We ran LDA on a neutral O vacancy (site 2 of 2) in Cs4O5At (I4) (30-atom cell, from the pure elements) (remark: doubtful: it includes the strain energy of another functional's geometry) and found that its formation energy is 0.27 eV.

When a neutral O vacancy in GdSnO (P4/nmm) (24-atom cell, from the pure elements) is calculated with r2SCAN (remark: doubtful: it includes the strain energy of another functional's geometry), the formation energy is 6.00 eV.

When a neutral Ga interstitial in Ca2ZnGa3Al4 (P-4m2) (30-atom cell, from the pure elements) is calculated with MACE-MPA-0 (machine-learned potential), the formation energy is 1.67 eV.

When a neutral Mg vacancy (site 3 of 3) in Mg7Zn (P3m1) (72-atom cell, Mg-rich) is calculated with r2SCAN, the formation energy is 0.85 eV.

When a neutral missing Cl atom (VCl) (1-fold site) in NbK<sub>2</sub>Cl<sub>6</sub> (P4/mnc, #128) (36-atom cell, chemical potentials of the pure elements) is calculated with r2SCAN, the formation energy is 3.20 eV.

When a neutral As-on-Sb antisite (AsSb) (site 2 of 2) in Ga<sub>7</sub>As<sub>5</sub>Sb<sub>2</sub> (P1, #1) (28-atom cell, chemical potentials of the pure elements) is calculated with HSE06, the formation energy is -0.51 eV.

When a neutral Ir vacancy in IrB3 (P63/mmc) (32-atom cell, Ir-rich) is calculated with PBEsol, the formation energy is 0.59 eV.

When a neutral Tl vacancy in Tl2SeBr6 (I4/m) (36-atom cell, from the pure elements) is calculated with MACE-MPA-0 (machine-learned potential), the formation energy is 1.71 eV.

We ran PET-MAD-S 1.6 (machine-learned potential) on a neutral Mo vacancy (14-fold site) in Ta2Mo3 (I4/mmm) (25-atom cell, Mo-rich) and found that its formation energy is 3.57 eV.

When a neutral missing S atom (VS) in Sn<sub>2</sub>Hf<sub>3</sub>S<sub>2</sub>Se<sub>8</sub> (P-3m1, #164) (45-atom cell, chemical potentials of the pure elements) is calculated with HSE06+D3(BJ) (remark: doubtful: it includes the strain energy of another functional's geometry), the formation energy is 1.83 eV.

We ran r2SCAN on a neutral missing N atom (VN) (next to 6 Ti) in Cr<sub>2</sub>Ti<sub>3</sub>C<sub>2</sub>N<sub>3</sub> (R-3m, #166) (40-atom cell, chemical potentials of the pure elements) and found that its formation energy is 3.28 eV.

When a neutral O vacancy (next to 1 Si and 2 Sn) in HfSn2SiO8 (Immm) (24-atom cell, from the pure elements) is calculated with PBEsol, the formation energy is 3.57 eV.

We ran r²SCAN+D4 on a neutral missing K atom (VK) (10-fold site) in K<sub>2</sub>As<sub>3</sub> (Fmmm, #69) (K-rich environment, 30 atoms per supercell) and found that its formation energy is 2.25 eV.

We ran HSE06 on a neutral missing Sr atom (VSr) (next to 3 Ba, 7 Ca and 2 Sr) in Ca<sub>4</sub>Sr<sub>3</sub>Ba<sub>2</sub> (C2/m, #12) (36-atom cell, chemical potentials of the pure elements) (remark: doubtful: it includes the strain energy of another functional's geometry) and found that its formation energy is 0.99 eV.

We ran MACE-MPA-0 (machine-learned potential) on a neutral missing Sr atom (VSr) in ZnCuIrSr (R3m, #160) (32-atom cell, chemical potentials of the pure elements) and found that its formation energy is 2.96 eV.

When a neutral missing N atom (VN) in U<sub>2</sub>N<sub>2</sub>Te (P-3m1, #164) (30-atom cell, chemical potentials of the pure elements) is calculated with HSE06 (remark: doubtful: it includes the strain energy of another functional's geometry), the formation energy is 1.28 eV.

When a neutral H interstitial in Ge7Si4C (Cm) (36-atom cell, from the pure elements) is calculated with r2SCAN, the formation energy is -0.63 eV.

We ran PBEsol on a neutral Se vacancy (next to 2 Bi, 2 Se and 3 Sr) in SrAuBiSe3 (P21/m) (24-atom cell, from the pure elements) and found that its formation energy is 1.88 eV.

We ran vdW-DF-cx on a neutral missing In atom (VIn) (site 2 of 7) in GaIn<sub>7</sub>PAs<sub>7</sub> (P1, #1) (32-atom cell, chemical potentials of the pure elements) (remark: doubtful: it includes the strain energy of another functional's geometry) and found that its formation energy is 2.67 eV.

When neutral H at an interstitial site (H<sub>i</sub>) in AlInCaF<sub>6</sub> (P312, #149) (27-atom cell, chemical potentials of the pure elements) is calculated with PBEsol, the formation energy is 1.71 eV.

When a neutral missing Sb atom (VSb) (site 3 of 6) in Ga<sub>6</sub>InAsSb<sub>6</sub> (Cm, #8) (42-atom cell, chemical potentials of the pure elements) is calculated with PBEsol (remark: doubtful), the formation energy is 1.33 eV.

When a neutral Cu interstitial in BaCuZn2 (R-3m) (32-atom cell, from the pure elements) is calculated with PBEsol, the formation energy is 0.40 eV.

When a neutral missing P atom (VP) in K<sub>3</sub>BP<sub>2</sub> (C2/c, #15) (24-atom cell, chemical potentials of the pure elements) is calculated with WC (remark: doubtful: it includes the strain energy of another functional's geometry), the formation energy is 3.45 eV.

We ran LAK on a neutral Al-on-Ru antisite (AlRu) (14-fold site) in Al<sub>4</sub>PtRu<sub>3</sub> (R-3m, #166) (32-atom cell, chemical potentials of the pure elements) (remark: doubtful: it includes the strain energy of another functional's geometry) and found that its formation energy is 0.96 eV.

When a neutral missing Sb atom (VSb) (site 2 of 6) in Ga<sub>7</sub>InSb<sub>8</sub> (Pmm2, #25) (32-atom cell, chemical potentials of the pure elements) is calculated with HSE06 (remark: doubtful: it includes the strain energy of another functional's geometry), the formation energy is 2.81 eV.

When a neutral missing P atom (VP) in Rh<sub>3</sub>Ca<sub>2</sub>P (R-3m, #166) (24-atom cell, chemical potentials of the pure elements) is calculated with r2SCAN, the formation energy is 4.05 eV.

We ran SevenNet-l3i5+D3(BJ) (machine-learned potential) on a neutral missing O atom (VO) (site 3 of 3) in Gd<sub>2</sub>Si<sub>2</sub>O<sub>7</sub> (C2/m, #12) (33-atom cell, chemical potentials of the pure elements) and found that its formation energy is 6.06 eV.

When a neutral O interstitial in NaAuSe2 (P21/c) (32-atom cell, from the pure elements) is calculated with SevenNet-l3i5+D3(BJ) (machine-learned potential), the formation energy is -0.70 eV.

We ran PBEsol on a neutral missing Zn atom (VZn) in ZnZrY (Cmcm, #63) (36-atom cell, chemical potentials of the pure elements) and found that its formation energy is 1.38 eV.

When a neutral missing W atom (VW) in WTiCrN<sub>3</sub> (P3m1, #156) (24-atom cell, chemical potentials of the pure elements) is calculated with PBEsol, the formation energy is 2.42 eV.

When a neutral missing In atom (VIn) (site 6 of 6) in In<sub>2</sub>NAs (P1, #1) (24-atom cell, chemical potentials of the pure elements) is calculated with PBEsol (remark: doubtful: it includes the strain energy of another functional's geometry), the formation energy is 3.76 eV.

We ran PBEsol on a neutral native Cu interstitial (Cu<sub>i</sub>) in Cu<sub>6</sub>ScO<sub>8</sub> (Fm-3m, #225) (60-atom cell, chemical potentials of the pure elements) and found that its formation energy is 1.91 eV.